First-principles data

Crystal	System	Method	Remark	Preferred charge state in the p-type limit (Fermi level at the In0.5Ga0.5As VBM) [e]	Charge state with the lowest formation energy for EF at the CBM of In0.5Ga0.5As [e]
arsenic dangling bond (backed by two gallium atoms and one indium atom) with added chlorine near the interface of In0.5Ga0.5As(110) with Al2O3	0.6 Å beneath interface 1 in In0.5Ga0.5As, upper (110) In0.5Ga0.5As–Al2O3 interface	r2SCAN meta-GGA	one site in one model; shallow levels aren't counted; a lower structure may be missing; the passivant doesn't stay bonded at the defect; the defect moves or rebonds away from this site; its depth differs with its charge	0.00	-2